Calculated properties

## MgZnTe2 (P-31m)
SevenNet-l3i5 (machine-learned potential) results
remark: doubtful: the cell and its end members may not have kept one structure
mixing energy relative to MgTe and ZnTe in the P63/mmc structure: 11.42 meV per atom